DFT results

[PBEsol+U] orthorhombic In2VO5 (Pna21): highest infrared-active longitudinal optical mode frequency = 791 1/cm
[r2SCAN+U] calcite-type cobalt(II) carbonate: mean on-site force constant Φii of Co = 169 N/m, mean on-site force constant Φii of C = 894 N/m, mean on-site force constant Φii of O = 410 N/m
[r²SCAN] orthorhombic LaMg2VN4 (Pmn21), temp. 300 K: median group velocity of heat-carrying phonons along the direction of lowest thermal conductivity = 2.1 km s⁻¹, median τ of heat-carrying phonons along the direction of lowest κ = 28 ps
[r2SCAN with spin–orbit coupling] rhombohedral Sr2Ca(AsO4)2 (R-3m), holes: 600 K Seebeck coefficient when doped to 1e+18 carriers per cubic centimeter = 815 μV K⁻¹, 600 K Seebeck coefficient when doped to 1e+19 carriers per cubic centimeter = 617 μV K⁻¹, 600 K Seebeck coefficient when doped to 1e+20 carriers per cubic centimeter = 419 μV K⁻¹, 600 K Seebeck coefficient when doped to 1e+21 carriers per cubic centimeter = 227 μV K⁻¹
[r2SCAN+U] tetragonal MgMnInO4 (P4122), temp. 300 K: κL along a = 12 W m⁻¹ K⁻¹, lattice thermal conductivity κl in the b direction = 12 W m⁻¹ K⁻¹, lattice thermal conductivity κl in the c direction = 11 W m⁻¹ K⁻¹
[HSE06 with spin–orbit coupling] hexagonal BaYZn3GaO7 (P63mc), electrons: 600 K Seebeck coefficient when doped to 1e+18 carriers per cubic centimeter = -446 μV K⁻¹, 600 K Seebeck coefficient when doped to 1e+19 carriers per cubic centimeter = -252 μV K⁻¹, 600 K Seebeck coefficient when doped to 1e+20 carriers per cubic centimeter = -92 μV K⁻¹
[r²SCAN] Ti3C2N (Immm): superconducting transition temperature for μ* = 0.10 = 1.4 K, superconducting transition temperature for μ* = 0.16 = 0.14 K
[HSE06 with spin–orbit coupling] rhombohedral Te2Se (R3m): undoped Seebeck coefficient at 300 K = -142 μV K⁻¹, undoped Seebeck coefficient at 600 K = -45 μV K⁻¹, undoped Seebeck coefficient at 900 K = -34 μV K⁻¹
[r2SCAN+rVV10] monoclinic CeBr3Cl (C2/m): maximum phonon frequency = 269 1/cm, highest zone-center longitudinal optical phonon frequency = 269 1/cm
[HSE06 with spin–orbit coupling] MgCdTe2 (P3m1), electrons: 300 K Seebeck coefficient when doped to 1e+18 carriers per cubic centimeter = -248 μV K⁻¹, 300 K Seebeck coefficient when doped to 1e+19 carriers per cubic centimeter = -90 μV K⁻¹, 300 K Seebeck coefficient when doped to 1e+20 carriers per cubic centimeter = -24 μV K⁻¹
[r2SCAN and r2SCAN+rVV10] tetragonal HgCdTe2 (I-42d): high-frequency dielectric constant = 10.5, ionic dielectric constant = 5.57, refractive index = 3.25, optical anisotropy Δn = 0.007, reflectance in the transparent region below the gap = 0.280, electronic contribution to the polarizability = 25.2 Å³ per formula unit
[r²SCAN] orthorhombic ZnGaON (Pca21), temp. 600 K: κL along a = 18 W m⁻¹ K⁻¹, lattice thermal conductivity κl in the b direction = 15 W m⁻¹ K⁻¹, lattice thermal conductivity κl in the c direction = 20 W m⁻¹ K⁻¹
[r²SCAN] orthorhombic KBi2CuS4 (Cmc21): highest infrared-active longitudinal optical mode frequency = 279 1/cm
[r²SCAN] orthorhombic strontium magnesium tetrafluoride (Cmc21): largest electro-optic tensor element rij = 1.92 pm/V, maximum electro-optic figure of merit n³r = 5.76 pm/V, maximum n³r/ε with ε along the applied field = 0.37 pm/V
[r²SCAN] orthorhombic ordered Hf0.25Ti0.75N (Cmmm): root-mean-square displacement of hafnium atoms along a at 298 K = 0.050 Å, r.m.s. amplitude of vibration of hafnium parallel to the b axis at 298 K = 0.054 Å, rms thermal displacement of Hf atoms parallel to c at 298 K = 0.046 Å, root-mean-square displacement of titanium atoms along a at 298 K = 0.062 Å, r.m.s. amplitude of vibration of titanium parallel to the b axis at 298 K = 0.063 Å, rms thermal displacement of Ti atoms parallel to c at 298 K = 0.063 Å
[r2SCAN and HSE06] monoclinic MnMo2S4 (C2/m): highest infrared-active longitudinal optical mode frequency = 426 1/cm